crystal  symmetry  case  observed  method  remark  result
GeMn2Pt  No. 123  uniaxial [100] strain of -3.6%, laterally clamped  -  SCAN  -  density of states within about 0.2 eV of the Fermi level 0.611 states/eV per atom; mean Fermi velocity 4.156 10⁵ m/s; spin polarisation near the Fermi level 1.12 %; largest spin moment on one atom 3.806 μB
MgY2S3  P-3m1  -  -  TM  -  density of states within about 0.2 eV of the Fermi level 0.277 states/eV per atom
Ba2CuN2  I4/mmm  -  -  r2SCAN  -  density of states within about 0.2 eV of the Fermi level 0.731 states/eV per atom; Drude plasma energy (mean over directions) 2.786 eV; Drude plasma energy (in the basal plane) 3.407 eV; resistivity times mean free path, ρλ (mean over directions) 18.60 10⁻¹⁶ Ω m²; resistivity times mean free path, ρλ (in the basal plane) 12.43 10⁻¹⁶ Ω m²
ordered Hf1.5Ti0.5Rh  No. 99  -0.75% biaxial strain parallel to (001)  -  HSE06  -  density of states within about 0.2 eV of the Fermi level 0.383 states/eV per atom; energy relative to the unstrained cell 1.652 meV/atom; mean in-plane stress, positive in tension -2.044 GPa
Pt3W  No. 221  at the lattice parameters of WNi3  -  HISS  -  density of states within about 0.2 eV of the Fermi level 0.951 states/eV per atom; mean Fermi velocity 4.538 10⁵ m/s
vanadium disulfide  No. 186  -  -  LDA  not the ground state; doubtful  density of states within about 0.2 eV of the Fermi level 0.655 states/eV per atom
MoZr3  No. 71  -  -  HSE03  -  density of states within about 0.2 eV of the Fermi level 0.777 states/eV per atom; mean Fermi velocity 4.146 10⁵ m/s
Se2Te2VW  No. 156  -  -  HSE06  -  density of states within about 0.2 eV of the Fermi level 0.056 states/eV per atom; spin polarisation near the Fermi level 97.75 %; largest spin moment on one atom 1.308 μB
PdNiO2  R-3m  +0.5% biaxial strain in the (0001) plane  -  LDA  -  density of states within about 0.2 eV of the Fermi level 0.615 states/eV per atom; mean Fermi velocity 3.136 10⁵ m/s; energy relative to the unstrained cell 0.429 meV/atom; mean in-plane stress, positive in tension 1.658 GPa
TiPdAg2  Pmmn  -  -  HSE06  -  density of states within about 0.2 eV of the Fermi level 0.532 states/eV per atom
CdSe4Sn3  No. 123  -  -  r2SCAN  -  density of states within about 0.2 eV of the Fermi level 0.073 states/eV per atom
C2N2Nb3W  No. 25  -  -  PBEsol  -  density of states within about 0.2 eV of the Fermi level 0.464 states/eV per atom
SnWO5  Amm2  on the lattice of IrWO5  -  LDA  -  density of states within about 0.2 eV of the Fermi level 0.111 states/eV per atom
Ir2Mg2Y  No. 139  at the lattice parameters of Mg2YFe2  -  MS0  -  density of states within about 0.2 eV of the Fermi level 0.415 states/eV per atom
Ta2Ru  P-3m1  -  -  PBEsol+SOC  -  density of states within about 0.2 eV of the Fermi level 0.430 states/eV per atom
GeSiSn  No. 12  -1.6% biaxial strain parallel to (100)  -  rev-vdW-DF2  -  density of states within about 0.2 eV of the Fermi level 0.037 states/eV per atom
ZrTi3Si4  Cm  -  -  r2SCAN  -  density of states within about 0.2 eV of the Fermi level 0.359 states/eV per atom
Al3CoIr2  No. 164  -  -  AM05  -  density of states within about 0.2 eV of the Fermi level 0.468 states/eV per atom
AgInZn  No. 129  at the lattice parameters of AuAgIn  -  HSE06  -  density of states within about 0.2 eV of the Fermi level 0.226 states/eV per atom
manganese aluminum  No. 123  -  MnAl (τ, P4/mmm): ordered moment = 1.94 μB (for Mn)  PBEsol+SOC  -  density of states within about 0.2 eV of the Fermi level 0.995 states/eV per atom; largest spin moment on one atom 1.819 μB; largest orbital moment on one atom, in size 0.034 μB
HfS2SnTe2  No. 156  -  -  HISS+SOC  -  density of states within about 0.2 eV of the Fermi level 0.334 states/eV per atom
Al3Ni2  Immm  -2% biaxial strain in the (100) plane  -  PBEsol  -  density of states within about 0.2 eV of the Fermi level 0.416 states/eV per atom; energy relative to the unstrained cell 8.073 meV/atom; mean in-plane stress, positive in tension -4.982 GPa
AgIn4Ni  No. 123  6 GPa  -  AM05  -  density of states within about 0.2 eV of the Fermi level 0.342 states/eV per atom
Nb5Pt  Cmmm  -  -  PBEsol  -  density of states within about 0.2 eV of the Fermi level 0.783 states/eV per atom; shear modulus (Hill average) 74.71 GPa; Young's modulus (Hill average) 200.1 GPa; Poisson's ratio (Hill average) 0.339; longitudinal speed of sound in a polycrystal 5.341 km/s; transverse speed of sound in a polycrystal 2.637 km/s
AuCaCuGe2  No. 119  -  -  SG4  -  density of states within about 0.2 eV of the Fermi level 0.308 states/eV per atom
Si4GeSn3  Pmm2  -0.8% biaxial strain in the (010) plane  -  rVV10  -  density of states within about 0.2 eV of the Fermi level 0.043 states/eV per atom; energy relative to the unstrained cell 1.324 meV/atom; mean in-plane stress, positive in tension -0.999 GPa
Pt2S2Te4Zr  No. 156  +0.75% biaxial strain parallel to (0001)  -  LDA  -  density of states within about 0.2 eV of the Fermi level 0.399 states/eV per atom; energy relative to the unstrained cell 1.180 meV/atom; mean in-plane stress, positive in tension 1.158 GPa
Ni2SrZr  No. 123  -  -  r2SCAN  -  density of states within about 0.2 eV of the Fermi level 0.635 states/eV per atom; mean Fermi velocity 3.853 10⁵ m/s
body-centered cubic vanadium  -  [111] axis strained uniaxially by +0.75%  -  r2SCAN  doubtful: the average over energy may be far from the value at the Fermi level itself, and can even change the other way  density of states within about 0.2 eV of the Fermi level 1.694 states/eV per atom
ScCdPt4  F-43m  -  -  PBEsol  -  density of states within about 0.2 eV of the Fermi level 0.395 states/eV per atom; shear modulus (Hill average) 77.29 GPa; Young's modulus (Hill average) 205.0 GPa; elastic constant C11 270.3 GPa; elastic constant C12 159.7 GPa; elastic constant C44 96.72 GPa
NbCoNiAl  F-43m  +2% uniaxial strain along [111]  -  optB88-vdW  -  density of states within about 0.2 eV of the Fermi level 1.001 states/eV per atom; mean Fermi velocity 2.136 10⁵ m/s; spin polarisation near the Fermi level -24.74 %; largest spin moment on one atom 0.547 μB
zinc-blende cobalt mononitride  -  -  -  LDA  -  density of states within about 0.2 eV of the Fermi level 0.691 states/eV per atom; mean Fermi velocity 5.129 10⁵ m/s